Task: estimate the rev-vdW-DF2 result for the formation of C* and O* from surface-bound CO on the (0001) facet of Ru with preadsorbed F at an areal density of 11.8 nm⁻² (1.02 nm² surface supercell) (remark: this method missed its lab check on clean surfaces' barriers; the barrier may be far too high, as the path may not begin at the reactant's lowest pose).
Answer: activation barrier from the adsorbed reactant 3.66 eV, reverse activation barrier from the separately adsorbed products 1.87 eV, energy of the transition state relative to the gas-phase reactant 2.20 eV and energy of the transition state less that on the clean surface, both relative to the gas 2.20 eV

Q: What does LDA on r²SCAN+rVV10 geometries give for a shorted capacitor of wurtzite Al0.75Sc0.25N (0001) between V(110) electrodes (8 cation planes thick, ordered alloy with zigzag chains of the rarer cation, bcc V strained to fit the film, single domain) (remark: the same calculation in HSE06 missed its lab check; the electrode is strained by up to 5.3%; an interface reacted)?
A: The electron barrier (interface that the polarization points away from) is 0.88 eV, the electron barrier (interface that the polarization points toward) is 1.38 eV, the hole barrier (interface that the polarization points away from) is 2.70 eV and the hole barrier (interface that the polarization points toward) is 2.20 eV.

Q: What does r2SCAN give for Au(110) (Fm-3m, #225) (outermost Au atom of a stepped slab, thickness 16.0 Å, in-plane cell 2.92 Å × 8.25 Å)?
A: The Bader charge is -0.05 e and the shortest Au-Au distance is 2.793 Å.

Q: What does vdW-DF2 give for Sn(NMe2)4/bare Ti(0001) (coverage 0.84 per nm², reacted: split into SnC2H6N (on Ti), C2H5N (on Ti), 3 × H (on Ti), C2H6N (on Ti) and C2H4N (on Ti), 3 Sn-N and 3 C-H bonds opened) (remark: may include a change of the slab's magnetic state)?
A: The shortest bond from adsorbate Sn to surface Ti is 2.64 Å.

Task: estimate the LAK ΔSCF on r²SCAN geometries result for a Zn atom (with a share of the trapped electrons; neighbours O at 1.92, 2.03 and 2.09 Å; nearest metal Zn at 2.58 Å; 1.6 Å from the defect) at an O vacancy (charge 0; the missing O was bonded to 3 In and 2 Zn; nearest metals Zn at 1.6 Å, In at 1.9 Å, In at 2.4 Å, Zn at 2.4 Å and In at 2.7 Å) in amorphous InZnO_x (In/Zn = 1/2) (remark: not checked against measurements; a learned potential made the glass; includes a lasting rearrangement of the glass).
Answer: core-level Zn 2p binding-energy shift (relative to its element's mean in the defect-free film) -0.26 eV

Q: What does r2SCAN give for chlorine trapped by the carbon vacancy in CTi (Fm-3m, #225) (Cl coordination: 6 Ti + 12 C) (remark: not checked against measurements; the lowest interstitial has a host atom off its site, which may take a high barrier to reach)?
A: The binding energy of interstitial Cl to the vacancy (positive if they attract, without zero-point energy) is 4.18 eV and the binding energy of interstitial Cl to the vacancy (positive if they attract, with zero-point energy) is 4.18 eV.

Q: What does rev-vdW-DF2 give for solid Zn4(C5H9O2)4(Et)4 (C5H9O2 has SMILES [O-]CC1CCCO1) (I41/a molecular crystal with 2 formula units in the primitive unit cell) (remark: this method missed its lab check on differences between like compounds; melting and decomposition are ignored; this method overstates metal-organics' vapor pressures, on average over tenfold; this functional's sublimation energies depend on the pseudopotentials)?
A: The log10 of the vapor pressure in Pa (25 °C) is -6.5, the log10 of the vapor pressure in Pa (175 °C) is 1.0, the log10 of the vapor pressure in Pa (225 °C) is 2.5, the log10 of the vapor pressure in Pa (275 °C) is 3.7 and the sublimation temperature at a vapor pressure of 1 Torr is 486 K.

Q: What does LAK on r²SCAN geometries give for an O atom (bonded to 3 Ga; to 2 Ga without the defect; 3.96 Å from the defect) at interstitial H (charge -1; as a hydroxyl; nearest metals Ga at 2.2 Å, Zn at 2.5 Å, Ga at 2.5 Å, Ga at 2.7 Å and Ga at 3.1 Å) in amorphous GaZnO_x (Ga/Zn = 5/1) (remark: such values missed their lab check; a learned potential made the glass; metals trap two of the electrons; includes a lasting rearrangement of the glass)?
A: The quadrupole coupling C_Q of ¹⁷O is 4.82 MHz.